Simulation summary

The (100) surface of RbCuO2 [Cmcm] (9.7 Å film) was studied in HISS (remark: doubtful: it includes the strain energy of another functional's geometry), where its surface energy per unit area equals 0.22 J m-2.
The (101) surface of YB2C2 [I4/mcm] (6.4 Å film) was studied in optB86b-vdW, where its density of states within about 0.2 eV of the Fermi energy equals 0.327 states/eV per atom.
Sn substituting for Al in Sr3TiAl2O9 [P-3m1] (1 in 6) was studied in r2SCAN+D3(BJ)-ATM, where its density of states within about 0.4 eV of the Fermi energy equals 0.496 states/eV per atom.
Within DFT-PBEsol, Ca2Ni3CuGa4 [P-4m2] is found to have a density of states within about 0.4 eV of the Fermi energy of 0.578 states/eV per atom.
A neutral beryllium-on-arsenic antisite in orthorhombic BeGePAs [I2$_{1}$2$_{1}$2$_{1}$] (64-atom supercell, elemental reference states) was studied in MACE-MPA-0 (machine-learned potential), where its formation energy E$_{f}$ equals 2.16 eV.
Iridium replacing platinum (next to 3 Ni and 9 Pt) in rhombohedral Pt$_{3}$Ni$_{4}$ [R$\bar{3}$m] (16.7% Ir-doped) was studied in DFT-PBEsol, where its density of states within about 0.4 eV of the Fermi energy equals 1.523 states/eV per atom, its spin polarization near the Fermi level equals -41.29 %, its total magnetic moment per cell equals 5.576 μ_B and its largest single-site spin moment (m$_{max}$) equals 0.725 μ_B.
an orthorhombic YGa$_{4}$(100) slab [Imma] (film 6.6 angstroms in thickness) was studied in DFT-PBEsol, where its work function equals 3.87 eV.
A neutral copper vacancy in triclinic Ti$_{5}$Cu$_{2}$Al$_{3}$ [P$\bar{1}$] (30-atom supercell, elemental reference states) was studied in DFT-PBEsol, where its formation energy E$_{f}$ equals 1.97 eV.